Simulation summary

compound & case & method & average distance from the germanium atom in the uppermost atomic layer to the host atoms bonded to it [Å] & mean Ge–host bond length with Ge one atomic layer below the topmost layer [Å] & mean distance from Ge in the third atomic layer to its bonded host neighbours [Å] & mean Ge-host bond length, fourth atomic layer [Å] & mean Ge-host bond distance (Ge in the 6th atomic layer) [Å] \\
\hline
clean AlAs (110) facet & neutral Ge atom on Al's site, 1.36 nm² slab cell & r²SCAN+rVV10 & 2.46 & 2.46 & 2.47 & 2.46 & 2.53 \\